DFT results

| Compound | Symmetry | Method | Narrowing of the bands at the Fermi level by G0W0 from r2SCAN [%] | Occupied bandwidth by G0W0 from r2SCAN [eV] | Quasiparticle weight Z at the Fermi level by G0W0 from r2SCAN |
|---|---|---|---|---|---|
| Sn<sub>4</sub>TlS<sub>8</sub> | C2/m | G0W0 from r²SCAN | -3 | 0.52 | 0.598 |
| In<sub>3</sub>S<sub>4</sub> | Fd-3m | G0W0 from r²SCAN | -8 | 2.08 | 0.678 |
| Ge<sub>2</sub>SbTe<sub>4</sub> | C2/m | G0W0 from r²SCAN | -2 | 5.40 | 0.711 |
| LaNb2O6 | C2/m | G0W0 from r²SCAN | -8 | 0.95 | 0.60 |
| Bi3MgO7 | Pnma | G0W0 from r²SCAN | -6 | 5.80 | 0.584 |
| ordered Hf<sub>0.5</sub>Zr<sub>0.5</sub>C | P4/mmm | G0W0 from r²SCAN | -2 | 6.16 | 0.733 |
| Ba5SiI4 | I4/m | G0W0 from r²SCAN | 1 | 1.71 | 0.648 |
| Ba<sub>4</sub>SI<sub>3</sub> | R-3m | G0W0 from r²SCAN | 2 | 1.07 | 0.66 |
| In<sub>5</sub>ZnS<sub>8</sub> | F-43m | G0W0 from r²SCAN | -8 | 1.47 | 0.683 |
| Hg5O2F5 | C2/m | G0W0 from r²SCAN | -12 | 9.14 | 0.647 |
| Ta<sub>4</sub>LaO<sub>12</sub> | Im-3m | G0W0 from r²SCAN | -10 | 6.36 | 0.484 |
| Nb<sub>4</sub>KO<sub>4</sub>F<sub>2</sub> | P4/mmm | G0W0 from r²SCAN | -1 | 8.93 | 0.64 |
| Sn<sub>4</sub>Se<sub>4</sub>Br | I4/m | G0W0 from r²SCAN | -3 | 8.04 | 0.702 |
| CsNb4O5F | P4/mmm | G0W0 from r²SCAN | -2 | 10.76 | 0.632 |
| Ba4TiNb9O18 | P4/mmm | G0W0 from r²SCAN | 0.00 | 9.03 | 0.653 |
| AlB2-type HfB2 | P6/mmm | G0W0 from r²SCAN | -1 | 14.41 | 0.783 |
| NaMo6Se8 | R-3 | G0W0 from r²SCAN | 1 | 5.69 | 0.655 |
| 3R-TiLiS<sub>2</sub> | - | G0W0 from r²SCAN | 9 | 1.02 | 0.535 |
| Ba3As4O12 | Im-3m | G0W0 from r²SCAN | -8 | 14.62 | 0.702 |
| RbHfSe2 | P-3m1 | G0W0 from r²SCAN | 2 | 0.82 | 0.64 |
| HfTeS | P3m1 | G0W0 from r²SCAN | -19 | 6.39 | 0.739 |
| NbBa<sub>2</sub>O<sub>4</sub> | I4/mmm | G0W0 from r²SCAN | 5 | 1.41 | 0.584 |
| BiGe<sub>4</sub>Te<sub>5</sub> | Immm | G0W0 from r²SCAN | -4 | 9.41 | 0.742 |
| HgKSb | P6<sub>3</sub>/mmc | G0W0 from r²SCAN | -15 | 5.68 | 0.747 |